{"formula": "a-InGaZnO4 (cooling rate 3 K/ps)", "case": "O vacancy (charge +1; the missing O was bonded to 2 In and 1 Ga; nearest metals In at 2.0 Å, Ga at 2.0 Å, In at 2.1 Å, Ga at 3.3 Å and Zn at 3.5 Å)", "xc": "HSE06 on r2SCAN geometries", "remark": "not checked against measurements; a learned potential made the glass; it may ionize in a larger cell; this form is never the stable one in HSE06", "standard deviation of the whole ESR pattern from In, Ga and H hyperfine splittings [mT]": 388.2, "standard deviation of the whole ESR pattern from In, Ga and H hyperfine splittings (without the nucleus that adds most) [mT]": 93.7, "participation ratio of the spin (as a share of a cell of about 170 atoms)": 0.047}